{"compound": "MgGaAlTeSe3", "space_group": "P1", "system": "holes", "method": "r²SCAN + spin-orbit coupling", "Seebeck coefficient at 600 K (doping 1e+18 per cm³) [μV/K]": 721, "Seebeck coefficient at 600 K (doping 1e+19 per cm³) [μV/K]": 523, "Seebeck coefficient at 600 K (doping 1e+20 per cm³) [μV/K]": 328, "Seebeck coefficient at 600 K (doping 1e+21 per cm³) [μV/K]": 145}
{"compound": "cubic Li4(BH4)(NH2)3", "space_group": "I213", "method": "DFT-r2SCAN", "static dielectric constant": 5.7}
{"compound": "CaNi2O4", "space_group": "P2/c", "system": "at 300 K", "method": "r²SCAN+U", "cubic forces at classical thermal displacements percent of harmonic": 15, "four phonon percent of heat carrying phonons scattering": 4, "tunnelling percent of conductivity": 9}
{"compound": "CsTbS2", "space_group": "P63/mmc", "system": "holes", "method": "r²SCAN + spin-orbit coupling", "Seebeck coefficient at 900 K (doping 1e+18 per cm³) [μV/K]": 754, "Seebeck coefficient at 900 K (doping 1e+19 per cm³) [μV/K]": 556, "Seebeck coefficient at 900 K (doping 1e+20 per cm³) [μV/K]": 360, "Seebeck coefficient at 900 K (doping 1e+21 per cm³) [μV/K]": 184}
{"compound": "omega-phase titanium", "system": "temp. 300 K", "experiment": "Ti (α (hcp), P63/mmc): thermal conductivity 21.9 W/(m K) (300 K)", "method": "DFT-r2SCAN", "remark": "metallic, and in good metals electrons carry most of the heat; the lattice part leaves out scattering by electrons, so may be too high", "electronic thermal conductivity by Wiedemann Franz at 300 K [W/(m K)]": 13, "lattice thermal conductivity [W/(m K)]": 19, "isotopically pure lattice thermal conductivity [W/(m K)]": 21, "lattice thermal conductivity in 100 nm grains [W/(m K)]": 14, "lattice thermal diffusivity [mm²/s]": 8.5, "isochoric heat capacity [MJ/(m³ K)]": 2.26, "heat capacity weighted anharmonic linewidth percent of frequency": 1.0}
{"compound": "hexagonal Ba5(PO4)3Cl (barium chlorophosphate)", "space_group": "P63/m", "method": "DFT-r2SCAN", "static dielectric constant": 10.1}
{"compound": "orthorhombic Ca2PN3", "space_group": "Cmce", "method": "DFT-HSE06", "electronic permittivity": 4.51, "refractive index": 2.12, "birefringence": 0.045, "reflectance below the gap": 0.130, "electronic polarisability [Å³ per formula unit]": 9.68}
{"compound": "K3VO2(SO4)2", "space_group": "P21", "method": "DFT-r2SCAN", "mean longitudinal polar phonon [meV]": 34}
{"compound": "tetragonal Ca(PF6)2 (calcium hexafluorophosphate)", "space_group": "P-4m2", "method": "DFT-r2SCAN", "refractive indices for light polarised (across c)": 1.365, "refractive indices for light polarised (along c)": 1.361}
{"compound": "half-Heusler LiGaSi", "system": "valence-band holes", "method": "HSE06 + spin-orbit coupling", "Seebeck coefficient at 600 K (doping 1e+18 per cm³) [μV/K]": 495, "Seebeck coefficient at 600 K (doping 1e+19 per cm³) [μV/K]": 365, "Seebeck coefficient at 600 K (doping 1e+20 per cm³) [μV/K]": 179, "Seebeck coefficient at 600 K (doping 1e+21 per cm³) [μV/K]": 49}
{"compound": "rhombohedral Mg2SeS", "space_group": "R-3m", "system": "temp. 600 K", "method": "DFT-r2SCAN", "lattice thermal conductivity (a) [W/(m K)]": 2.7, "lattice thermal conductivity (b) [W/(m K)]": 2.7, "lattice thermal conductivity (c) [W/(m K)]": 2.7}
{"compound": "triclinic Na2Cu2Si4O11", "space_group": "P-1", "method": "DFT-r2SCAN", "formation energy [eV per atom]": -2.38}